Computed values

Formula & System & Functional & Remark & Initial-state Zn 1s binding energy relative to the average for zinc in the defect-free film [eV] & Initial-state contribution to the Zn 1s binding energy shift, referenced to the same atom with no defect present [eV] \\
\hline
amorphous In-Zn oxide (In:Zn = 1:1) & Zn atom (bonded to 4 O; 1.99 Å from the defect) at an O vacancy (charge +2; the missing O was bonded to 1 In and 2 Zn; nearest metals Zn at 2.0 Å, Zn at 2.1 Å, In at 2.2 Å, Zn at 3.4 Å and Zn at 3.6 Å) & r2SCAN meta-GGA & not checked against measurements; a learned potential made the glass; without the cell's charged background, about 0.2 eV higher per unit of positive charge; with the core hole its sign may differ & 0.17 & 0.12 \\
amorphous indium gallium zinc oxide with an atomic ratio of In:Ga:Zn = 2:1:3 & Zn atom (bonded to 5 O; to 4 O without the defect; 2.34 Å from the defect) at interstitial H (charge -1; as a hydroxyl; nearest metals Zn at 2.3 Å, Zn at 2.4 Å, Zn at 2.5 Å, Zn at 2.6 Å and In at 2.8 Å) & r2SCAN meta-GGA & not checked against measurements; a learned potential made the glass; metals trap two of the electrons, and in HSE06 such forms are almost never as stable as charge +1; includes a lasting rearrangement of the glass; without the cell's charged background, about 0.2 eV higher per unit of positive charge; with the core hole its sign may differ & -0.35 & -0.55 \\